Calculated properties

Task: estimate the DD-r2SCAN result for Si on Zr's site in monoclinic ZrO2 (space group P21/c) (net spin 0 μB at charge 0 and 1 μB at charge -1, in a metastable form at charge -1) (remark: such values missed their lab check).
Answer: vertical excitation energy from the defect level to the CBM, initial charge state -1 1.37 eV

Q: What does DD-r2SCAN give for the As–vacancy pair (E center) in diamond cubic silicon (space group Fd-3m) (net spin 1 μB at charge 0 and 0 μB at charge -1) (remark: the spin is unsure; a lower electronic state was found; such values missed their lab check)?
A: The vertical excitation energy from the defect level to the CBM, initial charge state -1 is 0.62 eV, the vertical PL energy, valence band hole captured by the defect at q = -1 is 0.53 eV and the vertical optical ionization energy, hole to the valence band, initial charge state 0 is 1.11 eV.

Task: estimate the DD-r2SCAN result for Li in an interstitial position in α-quartz silica (space group P3221) (net spin 1 μB at charge 0 and 0 μB at charge -1) (remark: one charge is never the lowest (negative U); such values missed their lab check).
Answer: vertical excitation energy from the defect level to the CBM, initial charge state -1 4.89 eV and vertical PL energy, valence band hole captured by the defect at q = -1 5.69 eV

Task: estimate the DD-r2SCAN result for Fe incorporated on the Al sublattice in sapphire (alumina) (net spin 4 μB at charge -1 and 3 μB at charge -2) (remark: such values missed their lab check).
Answer: vertical excitation energy from the defect level to the CBM, initial charge state -2 2.47 eV, vertical PL energy, valence band hole captured by the defect at q = -2 7.68 eV and vertical optical ionization energy, hole to the valence band, initial charge state -1 10.13 eV

Q: What does r²SCAN give for a native C interstitial in 4H-silicon carbide (net spin 2 μB at charge 0 and 1 μB at charge -1, in a metastable form at charge -1) (remark: the spin is unsure; such energies were too low in their lab check)?
A: The vertical excitation energy from the defect level to the CBM, initial charge state -1 is 0.50 eV and the vertical PL energy, valence band hole captured by the defect at q = -1 is 2.10 eV.

Task: estimate the HISS result for a vacancy on the N sublattice in wurtzite gallium nitride (net spin 0 μB at charge +1 and 1 μB at charge 0) (remark: such values missed their lab check).
Answer: vertical excitation energy from the defect level to the CBM, initial charge state 0 1.32 eV and vertical PL energy, valence band hole captured by the defect at q = 0 2.74 eV

Q: What does HSE06 give for Re incorporated on the Hf sublattice in m-hafnium oxide (net spin 3 μB at charge -2 and 2 μB at charge -3, in a metastable form at charge -3) (remark: one charge is never the lowest (negative U); the spin is unsure; such energies were too low in their lab check)?
A: The vertical excitation energy from the defect level to the CBM, initial charge state -3 is 1.18 eV.

Q: What does DD-r2SCAN give for Ga incorporated on the Hf sublattice in HZO (space group Pc) (net spin 2 μB at charge +1 and 1 μB at charge 0, in a metastable form at charge +1) (remark: the same atoms are lower as another defect; the host also self-traps holes; such values missed their lab check)?
A: The vertical optical ionization energy, hole to the valence band, initial charge state +1 is 2.20 eV.

Q: What does r²SCAN give for P incorporated on the Si sublattice in hafnon (hafnium silicate) (net spin 1 μB at charge -4 and 0 μB at charge -5) (remark: it has rearranged away from the named sites; one charge is never the lowest (negative U); an unsure charge correction; such energies were too low in their lab check)?
A: The vertical excitation energy from the defect level to the CBM, initial charge state -5 is 2.14 eV and the vertical PL energy, valence band hole captured by the defect at q = -5 is 3.85 eV.

Q: What does HISS give for a vacancy on the O sublattice in disilicon dinitride oxide (space group Cmc21) (net spin 0 μB at charge 0 and 1 μB at charge -1) (remark: such values missed their lab check)?
A: The vertical excitation energy from the defect level to the CBM, initial charge state -1 is 2.17 eV, the vertical PL energy, valence band hole captured by the defect at q = -1 is 5.25 eV and the vertical optical ionization energy, hole to the valence band, initial charge state 0 is 7.42 eV.

Q: What does HSE06 give for Nb incorporated on the Si sublattice in β-silicon nitride (net spin 2 μB at charge -1 and 1 μB at charge -2) (remark: such energies were too low in their lab check)?
A: The vertical excitation energy from the defect level to the CBM, initial charge state -2 is 1.86 eV and the vertical PL energy, valence band hole captured by the defect at q = -2 is 3.91 eV.

Q: What does HISS give for a defect pair of a Zn-on-Ga antisite and a vacancy on the O sublattice in IGZO (space group P2/m) (with its cations ordered, on the O site with 2 Ga + 2 Zn neighbours at a mean 1.99 Å, net spin 1 μB at charge 0 and 0 μB at charge -1) (remark: one charge is never the lowest (negative U); such values missed their lab check)?
A: The vertical excitation energy from the defect level to the CBM, initial charge state -1 is 1.85 eV and the vertical PL energy, valence band hole captured by the defect at q = -1 is 2.20 eV.

Task: estimate the HISS result for Cu incorporated on the In sublattice in bixbyite indium oxide (space group Ia-3) (on the In site with 6 O neighbours at a mean 2.18 Å, net spin 3 μB at charge +1 and 2 μB at charge 0) (remark: the spin is unsure; the host also self-traps holes; such values missed their lab check).
Answer: vertical optical ionization energy, hole to the valence band, initial charge state +1 2.03 eV

Task: estimate the r²SCAN result for C incorporated on the O sublattice in beta-gallium oxide (on the O site with 3 Ga neighbours at a mean 1.87 Å, net spin 1 μB at charge +5 and 0 μB at charge +4) (remark: it has rearranged away from the named sites; the same atoms are lower as another defect; an unsure charge correction; one charge would lose its carrier to a band; the host also self-traps holes; such energies were too low in their lab check).
Answer: vertical optical ionization energy, hole to the valence band, initial charge state +5 1.80 eV

Task: estimate the DD-r2SCAN result for Pt incorporated on the Si sublattice in zinc blende SiGe (an ordered alloy, net spin 1 μB at charge -1 and 0 μB at charge -2) (remark: the same atoms are lower as another defect; the spin is unsure; such values missed their lab check).
Answer: vertical excitation energy from the defect level to the CBM, initial charge state -2 0.16 eV and vertical PL energy, valence band hole captured by the defect at q = -2 0.94 eV

Task: estimate the HISS result for O incorporated on the N sublattice in cubic boron nitride (net spin 1 μB at charge 0 and 0 μB at charge -1) (remark: one charge is never the lowest (negative U); such values missed their lab check).
Answer: vertical excitation energy from the defect level to the CBM, initial charge state -1 2.95 eV and vertical PL energy, valence band hole captured by the defect at q = -1 3.70 eV